{"formula": "wurtzite AlN doped with 16.7% Cr on the cation sites", "case": "σ = 0, monodomain, single SQS configuration, Al40Cr8N48", "xc": "r²SCAN", "remark": "the same calculation in r2SCAN+rVV10 missed its lab check; the gap is narrow, which makes responses unsure", "piezoelectric constant d33,f of a clamped film (along c) [pm/V]": 5.51}
{"formula": "polar Pca2₁ phase of HfO2 with 6.25 cat.% Si", "case": "coherently strained (111) film, +2% biaxial, disorder represented by one Hf30Si2O64 quasirandom cell, single ferroelectric domain, 1-axis long, 3-axis parallel to the fluorite-referenced polarization", "xc": "PBEsol", "remark": "not checked against measurements; the polar phase is strongly distorted", "piezoelectric constant d33,f of a clamped film (along its normal) [pm/V]": 0.98}
{"formula": "hexagonal wurtzite AlN", "case": "monodomain (0001) layer at a biaxial strain of 0%", "xc": "r²SCAN", "remark": "not checked against measurements", "piezoelectric constant d33,f of a clamped film (along its normal) [pm/V]": 3.82}
{"formula": "wurtzite Al0.75Sc0.25N doped with 8.33% B on the cation sites", "case": "(0001) thin film under -1% biaxial strain, one quasirandom Al32Sc12B4N48 supercell, monodomain state", "xc": "r²SCAN", "remark": "the same calculation in r2SCAN+rVV10 missed its lab check", "piezoelectric constant d33,f of a clamped film (along its normal) [pm/V]": 6.91}
{"formula": "wz-AlN:Ca,Zr with 8.33% Ca and 8.33% Zr as percentages of all cation sites", "case": "(0001) thin film under +1% biaxial strain, one quasirandom Al40Ca4Zr4N48 supercell, monodomain state", "xc": "LDA", "remark": "the same calculation in r2SCAN+rVV10 missed its lab check", "piezoelectric constant d33,f of a clamped film (along its normal) [pm/V]": 8.85}
{"formula": "wurtzite Al0.67Sc0.33N doped with 8.33% Ga on the cation sites", "case": "(0001) thin film under +1% biaxial strain, one quasirandom Al28Sc16Ga4N48 supercell, monodomain state", "xc": "r2SCAN+rVV10", "remark": "this method missed its lab check", "piezoelectric constant d33,f of a clamped film (along its normal) [pm/V]": 15.13}
{"formula": "wurtzite AlN doped with 33.3% In on the cation sites", "case": "(0001) thin film under -3% biaxial strain, one quasirandom Al32In16N48 supercell, monodomain state", "xc": "r²SCAN", "remark": "the same calculation in r2SCAN+rVV10 missed its lab check", "piezoelectric constant d33,f of a clamped film (along its normal) [pm/V]": 2.03}
{"formula": "wurtzite AlN doped with 33.3% La on the cation sites", "case": "(0001) thin film under -2% biaxial strain, one quasirandom Al32La16N48 supercell, monodomain state", "xc": "LDA", "remark": "the same calculation in r2SCAN+rVV10 missed its lab check", "piezoelectric constant d33,f of a clamped film (along its normal) [pm/V]": 3.80}
{"formula": "polar orthorhombic HfO2 (Pca2₁) with N on 3.12% of anion sites, charge-compensated by vacancies on 1.56% of O sites", "case": "Hf32O61N2 supercell, +2% biaxial strain in the (001) film plane, monodomain, long axis in direction 1 and fluorite-referenced polarization in direction 3", "xc": "PBEsol", "remark": "not checked against measurements", "piezoelectric constant d33,f of a clamped film (along its normal) [pm/V]": -4.58}
{"formula": "Hf0.5Zr0.5O2 (polar orthorhombic, No. 29) doped with Al and W on 6.25% and 3.12% of the cation sites respectively", "case": "fully relaxed (zero stress), one Zr15Hf14Al2WO64 SQS realization, single ferroelectric domain, Voigt axes 1 ∥ long lattice vector and 3 ∥ P counted from fluorite", "xc": "r2SCAN+rVV10", "remark": "not checked against measurements", "piezoelectric constant d33,f of a clamped film (along c) [pm/V]": -5.19}
{"formula": "wurtzite AlN doped with 16.7% B on the cation sites", "case": "(0001) thin film under +3% biaxial strain, one quasirandom Al40B8N48 supercell, monodomain state", "xc": "r2SCAN+rVV10", "remark": "this method missed its lab check", "piezoelectric constant d33,f of a clamped film (along its normal) [pm/V]": 6.80}
{"formula": "Hf0.5Zr0.5O2 (polar orthorhombic, No. 29) doped with Al and W on 12.5% and 6.25% of the cation sites respectively", "case": "fully relaxed (zero stress), one Hf13Zr13Al4W2O64 SQS realization, single ferroelectric domain, Voigt axes 1 ∥ long lattice vector and 3 ∥ P counted from fluorite", "xc": "r2SCAN+rVV10", "remark": "not checked against measurements", "piezoelectric constant d33,f of a clamped film (along c) [pm/V]": -7.00}
{"formula": "polar Pca2₁ phase of HfO2 with 6.25 cat.% Ti", "case": "coherently strained (001) film, -1% biaxial, disorder represented by one Hf30Ti2O64 quasirandom cell, single ferroelectric domain, 1-axis long, 3-axis parallel to the fluorite-referenced polarization", "xc": "r2SCAN+rVV10", "remark": "not checked against measurements", "piezoelectric constant d33,f of a clamped film (along its normal) [pm/V]": -2.72}
{"formula": "polar orthorhombic (Pca21) HfO2 with Al on 12.5% of the cation sites and compensating vacancies on 3.12% of the O sites, with the dopants filling adjacent cation planes in turn, normal to the polar phase's c axis", "case": "stress-free, Hf28Al4O62 cell, single domain, axis 1 the long one and 3 along the polarization as counted from fluorite", "xc": "PBEsol", "remark": "not checked against measurements", "piezoelectric constant d33,f of a clamped film (along c) [pm/V]": -3.14}
{"formula": "polar orthorhombic (Pca21) Hf0.5Zr0.5O2 with Sc on 6.25% of the cation sites and compensating vacancies on 1.56% of the O sites", "case": "(111) film at +3% biaxial strain, one quasi-random Hf15Zr15Sc2O63 cell, single domain, axis 1 the long one and 3 along the polarization as counted from fluorite", "xc": "LDA", "remark": "not checked against measurements", "piezoelectric constant d33,f of a clamped film (along its normal) [pm/V]": 3.80}
{"formula": "wurtzite AlN doped with 33.3% Gd on the cation sites", "case": "(0001) thin film under +1% biaxial strain, one quasirandom Al32Gd16N48 supercell, monodomain state", "xc": "PBEsol", "remark": "the same calculation in r2SCAN+rVV10 missed its lab check", "piezoelectric constant d33,f of a clamped film (along its normal) [pm/V]": 10.21}
{"formula": "Pca2_1 Hf0.5Zr0.5O2:(Al,Si) with 12.5% Al and 6.25% Si on the cation sublattice and 3.12% charge-compensating V_O on the O sublattice", "case": "fully relaxed (zero stress), one Hf13Zr13Al4Si2O62 SQS realization, single ferroelectric domain, Voigt axes 1 ∥ long lattice vector and 3 ∥ P counted from fluorite", "xc": "r2SCAN+rVV10", "remark": "not checked against measurements; the polar phase is strongly distorted; functionals disagree widely", "piezoelectric constant d33,f of a clamped film (along c) [pm/V]": -6.08}
{"formula": "wz-AlN:Zn,Zr with 16.7% Zn and 16.7% Zr as percentages of all cation sites", "case": "(0001) thin film under 0% biaxial strain, one quasirandom Al32Zn8Zr8N48 supercell, monodomain state", "xc": "PBEsol", "remark": "the same calculation in r2SCAN+rVV10 missed its lab check", "piezoelectric constant d33,f of a clamped film (along its normal) [pm/V]": 9.18}
{"formula": "polar orthorhombic (Pca21) Hf0.5Zr0.5O2 with Al on 6.25% of the cation sites and compensating vacancies on 1.56% of the O sites", "case": "coherently strained (001) film, 0% biaxial, disorder represented by one Hf15Zr15Al2O63 quasirandom cell, single ferroelectric domain, 1-axis long, 3-axis parallel to the fluorite-referenced polarization", "xc": "r²SCAN", "remark": "not checked against measurements", "piezoelectric constant d33,f of a clamped film (along its normal) [pm/V]": -2.92}
{"formula": "wurtzite ZnO doped with 25% Ca on the cation sites", "case": "(0001) thin film under +1% biaxial strain, one quasirandom Zn36Ca12O48 supercell, monodomain state", "xc": "r²SCAN", "remark": "the same calculation in r2SCAN+rVV10 missed its lab check", "piezoelectric constant d33,f of a clamped film (along its normal) [pm/V]": 14.13}
{"formula": "polar orthorhombic (Pca21) HfO2 with Mg on 3.12% of the cation sites and compensating vacancies on 1.56% of the O sites", "case": "coherently strained (001) film, +2% biaxial, disorder represented by one Hf31MgO63 quasirandom cell, single ferroelectric domain, 1-axis long, 3-axis parallel to the fluorite-referenced polarization", "xc": "r2SCAN+rVV10", "remark": "not checked against measurements", "piezoelectric constant d33,f of a clamped film (along its normal) [pm/V]": -5.30}
{"formula": "wurtzite GaN with B on 8.33% of the cation sites", "case": "(0001) film at -2% biaxial strain, one quasi-random Ga44B4N48 cell, single domain", "xc": "PBEsol", "remark": "the same calculation in r2SCAN+rVV10 missed its lab check", "piezoelectric constant d33,f of a clamped film (along its normal) [pm/V]": 0.75}
{"formula": "ZrO2 in the polar orthorhombic Pca2_1 phase", "case": "(011) layer strained biaxially by -3%, no domain walls, long axis as 1 and polarization direction as 3, fluorite taken as the nonpolar reference", "xc": "r²SCAN", "remark": "not checked against measurements", "piezoelectric constant d33,f of a clamped film (along its normal) [pm/V]": -0.96}
{"formula": "polar orthorhombic (Pca21) ZrO2 with Sr on 3.12% of the cation sites and compensating vacancies on 1.56% of the O sites", "case": "coherently strained (111) film, -1% biaxial, disorder represented by one Zr31SrO63 quasirandom cell, single ferroelectric domain, 1-axis long, 3-axis parallel to the fluorite-referenced polarization", "xc": "PBEsol", "remark": "not checked against measurements", "piezoelectric constant d33,f of a clamped film (along its normal) [pm/V]": -3.59}